Computed values

monoclinic ScLiAs2O7 (C2, monoclinic) | DFT-r2SCAN | density of states effective mass for electrons: 0.62 mₑ | effective density of states at the conduction band edge at room temperature: 1.2e+19 cm⁻³ | energy difference between the first and second conduction bands: 1.23 eV | effective mass of holes: 3.8 mₑ | mdh*: 4.6 mₑ | effective valence band density of states (300 K): 2.5e+20 cm⁻³
trigonal AlZn2Y3 (P-3m1, trigonal) | DFT-r2SCAN | net magnetization: 0.00 Bohr magnetons per atom
CaMg2Ga10 (Fmmm) | DFT-r2SCAN | number of 4s electrons per gallium atom in filled states: 1.3 | mean energy of the filled gallium 4s states measured from the Fermi level: -5.66 eV | number of 4p electrons per gallium atom in filled states: 2.1 | mean energy of the filled gallium 4p states measured from the Fermi level: -3.86 eV
orthorhombic ZnCaSrAsP (Cmc21, orthorhombic) | DFT-r2SCAN | me* along a: 0.17 mₑ | electron effective mass along the c axis: 0.72 mₑ | electron m* (∥ b): 1.1 mₑ
monoclinic Zn2La8Si (C2/m, monoclinic) | DFT-r2SCAN | B0: 35 GPa
orthorhombic Ag10Pd2Ba (Fmmm, orthorhombic) | DFT-r2SCAN | Ba 5d PDOS at EF (states/eV/Ba atom): 0.56 | Pd 4d PDOS at EF (states/eV/Pd atom): 0.29 | Ag 4d PDOS at EF (states/eV/Ag atom): 0.044
triclinic Zn2(HPO3)2·5H2O (P-1, triclinic) | DFT-r2SCAN | number of 2p electrons per oxygen atom in filled states: 5.1 | oxygen 2p band centre (filled states only, valence band top at zero): -3.15 eV
monoclinic (H3O)(H2)Cl·2H2O (Cc, monoclinic) | r2SCAN+rVV10 | mean atomic volume: 9.8 Å³/atom
rhombohedral PtCoN (R-3m, rhombohedral) | DFT-r2SCAN | NN N–N separation: 1.35 Å | minimum cobalt–nitrogen bond distance d_min: 1.84 Å | minimum cobalt–platinum bond distance d_min: 2.66 Å
orthorhombic TiFeRbS3 (Cmcm, orthorhombic) | DFT-r2SCAN | energy above the convex hull: 1 meV per atom | energy of cohesion: 4.47 eV atom⁻¹ | density: 3.66 g/cm^3
orthorhombic Rb2VO8P2 (Pnma, orthorhombic) | r2SCAN+U | μ_0M_s: 0.054 T
monoclinic ZnCaRbCl5 (C2/c, monoclinic) | r2SCAN+rVV10 | me*: 0.50 mₑ
monoclinic AuTlI3 (C2/m, monoclinic) | r2SCAN+rVV10 shifted to the HSE06 gap | index of refraction along b at a wavelength of 589 nm: 2.08 | n (λ = 589 nm, E at 6° to c): 2.19 | index of refraction at 589 nm approximately perpendicular to the bc-plane: 2.58
monoclinic Np3HgRb3S8 (C2/m, monoclinic) | r2SCAN+rVV10 | mean energy of the filled neptunium 5f states measured from the Fermi level: -1.15 eV | number of 3p electrons per sulfur atom in filled states: 4.7 | mean energy of the filled sulfur 3p states measured from the Fermi level: -2.80 eV
ScZrN (P3m1) | DFT-r2SCAN | number of 3d electrons per scandium atom in filled states: 1.7 | mean energy of the filled scandium 3d states measured from the Fermi level: -2.13 eV | number of 4d electrons per zirconium atom in filled states: 2.7 | mean energy of the filled zirconium 4d states measured from the Fermi level: -2.07 eV | number of 2p electrons per nitrogen atom in filled states: 4.1 | mean energy of the filled nitrogen 2p states measured from the Fermi level: -4.63 eV
ZnSc5Se4 (I4/m) | DFT-r2SCAN | R(450 nm): 35 % | R(550 nm): 41 % | R(633 nm): 46 % | R(650 nm): 47 %